zinc-blende InP (F-43m), Ga on In's site, neutral by DFT-PBEsol → distance between Ga and its 4 nearest P neighbours 2.40 Å, radial force constant kr between Ga and each of its 4 nearest P neighbours 4.7 eV/Å²